DFT results

crystal	system	functional	remark	result
amorphous In-Ga-Zn-O (In:Ga:Zn = 1:3:2)	O atom (bonded to 1 In and 2 Ga at 1.80 to 2.21 Å), quenched structure 2, no defects	r2SCAN meta-GGA	such values missed their lab check; a learned potential made the glass	quadrupole coupling C_Q of ¹⁷O 5.52 MHz; field-gradient asymmetry η 0.46
non-crystalline Ga-Zn oxide of metal composition Ga:Zn = 2:1	O atom (bonded to 3 Ga at 1.84 to 1.93 Å), quenched structure 2, no defects	HSE06 on r2SCAN geometries	such values missed their lab check; a learned potential made the glass	quadrupole coupling C_Q of ¹⁷O 5.58 MHz
amorphous In-Ga-Zn-O (In:Ga:Zn = 1:4:1)	O atom (bonded to 1 In and 2 Ga; 2.79 Å from the defect) at an O vacancy (charge +2; the missing O was bonded to 1 In and 2 Ga; nearest metals In at 2.2 Å, Ga at 2.7 Å, Ga at 2.8 Å, In at 3.3 Å and Ga at 3.5 Å)	LAK on r2SCAN geometries	such values missed their lab check; a learned potential made the glass; the sign means little, as η is near 1	quadrupole coupling C_Q of ¹⁷O -4.65 MHz
non-crystalline InGaZnO4	O atom (bonded to 4 Zn; 2.56 Å from the defect) at an O vacancy (charge +2; the missing O was bonded to 1 In, 1 Ga and 2 Zn; nearest metals Zn at 1.9 Å, Ga at 2.1 Å, Zn at 2.5 Å, In at 3.0 Å and Ga at 3.1 Å)	HSE06 on r2SCAN geometries	such values missed their lab check; a learned potential made the glass; the sign means little, as η is near 1	quadrupole coupling C_Q of ¹⁷O -2.13 MHz
amorphous In-Ga-Zn-O (In:Ga:Zn = 10:1:1)	O atom (bonded to 4 In; 3.16 Å from the defect) at an O vacancy holding two H (charge +2; as one H on metal and a hydroxyl; the missing O was bonded to 3 In and 1 Zn; nearest metals In at 1.9 Å, In at 2.3 Å, Zn at 2.6 Å, In at 2.8 Å and In at 3.4 Å)	LAK on r2SCAN geometries	such values missed their lab check; a learned potential made the glass	quadrupole coupling C_Q of ¹⁷O -1.17 MHz
non-crystalline In-Ga oxide of metal composition In:Ga = 2:1	O atom (bonded to 2 In and 1 Ga; 2.80 Å from the defect) at interstitial H (charge -1; as a hydroxyl; nearest metals Ga at 2.4 Å, In at 2.4 Å, Ga at 2.4 Å, In at 2.7 Å and Ga at 2.7 Å)	r2SCAN meta-GGA	such values missed their lab check; a learned potential made the glass; the structure isn't a minimum in HSE06; metals trap two of the electrons, and in HSE06 such forms are almost never as stable as charge +1	quadrupole coupling C_Q of ¹⁷O 3.68 MHz; field-gradient asymmetry η 0.48
non-crystalline In-Zn oxide of metal composition In:Zn = 1:1	O atom (of a hydroxyl; neighbours Zn at 2.11 Å (which has 5 O), In at 2.19 Å (6 O), In at 2.40 Å (6 O); H at 0.972 Å; 0.97 Å from the defect) at interstitial H (charge -1; as a hydroxyl; nearest metals Zn at 2.2 Å, Zn at 2.4 Å, In at 2.6 Å, In at 2.6 Å and In at 2.7 Å)	r2SCAN meta-GGA	such values missed their lab check; a learned potential made the glass; metals trap two of the electrons, and in HSE06 such forms are almost never as stable as charge +1; includes a lasting rearrangement of the glass	quadrupole coupling C_Q of ¹⁷O -5.67 MHz; field-gradient asymmetry η 0.33
amorphous In-Ga-Zn-O (In:Ga:Zn = 2:1:3)	O atom (bonded to 2 In and 2 Zn; 3.85 Å from the defect) at interstitial H (charge -1; as a hydroxyl; nearest metals Zn at 2.5 Å, Zn at 2.5 Å, Zn at 2.6 Å, In at 2.7 Å and In at 2.7 Å)	HSE06 on r2SCAN geometries	such values missed their lab check; a learned potential made the glass; metals trap two of the electrons, and in HSE06 such forms are almost never as stable as charge +1; includes a lasting rearrangement of the glass	quadrupole coupling C_Q of ¹⁷O -2.45 MHz